First-principles data

Q: What does VASP (HSE06 on PBE+U geometries) give for Cd in Al12Ga24N36?
A: The log10 of the hole capture coefficient is -7.81 cm³/s and the radiative electron capture coefficient is 0.413 10⁻¹³ cm³/s.

Task: estimate the HSE06 multiphonon capture (equal parabolas, linear coupling) plus radiative capture result for Mg in Al13Ga23N36.
Answer: log10 of the hole capture coefficient -4.30 cm³/s

Q: What does HSE06 multiphonon capture (equal parabolas, linear coupling) plus radiative capture give for Ga₃₂In₄N₃₆ containing the Mg–As defect complex?
A: The log10 of the hole capture coefficient is -10.6 cm³/s.